Simulation summary

compound  space group  functional  result
KGdThTe6  Amm2  r2SCAN+rVV10  opposite-spin valence band edge below the VBM 0.02 eV; conduction band edge splitting ΔEc between spin channels 0.03 eV
Ce1 Fe1 H8 Li2  P2/m  r2SCAN  magnetic moment 0.0 μ_B/atom